Task: estimate the rev-vdW-DF2 result for the IrAl(110) slab with one Zn atom substituted at the Ir site 4.4 Å below its Al/Ir-terminated surface.
Answer: height of Zn above the clean surface's top atoms -4.34 Å, displacement of Zn from the lattice site 0.09 Å, distance from Zn to the nearest Al 2.63 Å, distance from Zn to the nearest Ir 2.90 Å, Bader charge of Zn -0.18 e and largest displacement of a host atom 0.07 Å

Q: What does rev-vdW-DF2 give for a single substitutional Zn impurity in the surface plane of Mo(100)?
A: The height of Zn above the clean surface's top atoms is 0.13 Å, the displacement of Zn from the lattice site is 0.25 Å, the distance from Zn to the nearest Mo is 2.74 Å, the Bader charge of Zn is -0.16 e and the largest displacement of a host atom is 0.25 Å.

Q: What does rev-vdW-DF2 give for a single Zn-for-Mo substitution 1.7 Å deep in the Si-terminated (10-11) slab of hexagonal MoSi2 (Zn displaced from the lattice site after relaxation)?
A: The height of Zn above the clean surface's top atoms is -0.17 Å, the displacement of Zn from the lattice site is 1.62 Å, the distance from Zn to the nearest Si is 2.50 Å, the distance from Zn to the nearest Mo is 2.79 Å, the Bader charge of Zn is 0.24 e and the largest displacement of a host atom is 0.50 Å.

Q: What does rev-vdW-DF2 give for the Al-terminated (001) surface of θ-CuAl2 with one first-layer Al atom replaced by Zn?
A: The height of Zn above the clean surface's top atoms is 0.07 Å, the displacement of Zn from the lattice site is 0.09 Å, the distance from Zn to the nearest Cu is 2.53 Å, the distance from Zn to the nearest Al is 2.56 Å, the Bader charge of Zn is -0.18 e and the largest displacement of a host atom is 0.13 Å.

Task: estimate the rev-vdW-DF2 result for the CoSi(100) slab with one Zn atom substituted at the Si site 0.6 Å below its Co/Si-terminated surface.
Answer: height of Zn above the clean surface's top atoms -0.44 Å, displacement of Zn from the lattice site 0.21 Å, distance from Zn to the nearest Co 2.36 Å, distance from Zn to the nearest Si 2.63 Å, Bader charge of Zn 0.25 e and largest displacement of a host atom 0.18 Å

Q: What does rev-vdW-DF2 give for Zn substituting for one Ni atom 4.0 Å beneath the (111) surface of ferromagnetic Ni?
A: The height of Zn above the clean surface's top atoms is -3.99 Å, the displacement of Zn from the lattice site is 0.02 Å, the distance from Zn to the nearest Ni is 2.48 Å, the Bader charge of Zn is 0.28 e, the change in the slab's magnetic moment is -1.7 μB and the largest displacement of a host atom is 0.05 Å.

Q: What does rev-vdW-DF2 give for the Al3Sc(111) slab with one Zn atom substituted at the Sc site 2.6 Å below its Al/Sc-terminated surface?
A: The height of Zn above the clean surface's top atoms is -2.30 Å, the displacement of Zn from the lattice site is 0.29 Å, the distance from Zn to the nearest Al is 2.82 Å, the Bader charge of Zn is -0.37 e and the largest displacement of a host atom is 0.07 Å.

Q: What does rev-vdW-DF2 give for Zn in place of one Ir atom 0.7 Å below the stepped Ir(211) surface?
A: The height of Zn above the clean surface's top atoms is -0.37 Å, the displacement of Zn from the lattice site is 0.40 Å, the distance from Zn to the nearest Ir is 2.66 Å, the Bader charge of Zn is 0.53 e and the largest displacement of a host atom is 0.09 Å.

Q: What does rev-vdW-DF2 give for the CoAl(110) slab with one Zn atom substituted at the Al site 4.1 Å below its Al/Co-terminated surface?
A: The height of Zn above the clean surface's top atoms is -4.12 Å, the displacement of Zn from the lattice site is 0.00 Å, the distance from Zn to the nearest Co is 2.46 Å, the distance from Zn to the nearest Al is 2.83 Å, the Bader charge of Zn is 0.09 e and the largest displacement of a host atom is 0.02 Å.

Q: What does rev-vdW-DF2 give for Zn in place of one Ru atom 2.3 Å below the stepped Ru(10-15) surface?
A: The height of Zn above the clean surface's top atoms is -2.37 Å, the displacement of Zn from the lattice site is 0.09 Å, the distance from Zn to the nearest Ru is 2.59 Å, the Bader charge of Zn is 0.33 e and the largest displacement of a host atom is 0.08 Å.

Q: What does rev-vdW-DF2 give for the Si-terminated TaSi2(10-12) slab with Zn substituted at one Si site 0.4 Å below the surface?
A: The height of Zn above the clean surface's top atoms is -0.18 Å, the displacement of Zn from the lattice site is 0.23 Å, the distance from Zn to the nearest Si is 2.62 Å, the distance from Zn to the nearest Ta is 2.79 Å, the Bader charge of Zn is -0.09 e and the largest displacement of a host atom is 0.11 Å.

Task: estimate the rev-vdW-DF2 result for Zn in place of one Rh atom 4.3 Å below the Al/Rh-terminated RhAl(110) surface.
Answer: height of Zn above the clean surface's top atoms -4.26 Å, displacement of Zn from the lattice site 0.07 Å, distance from Zn to the nearest Al 2.64 Å, distance from Zn to the nearest Rh 2.87 Å, Bader charge of Zn -0.39 e and largest displacement of a host atom 0.10 Å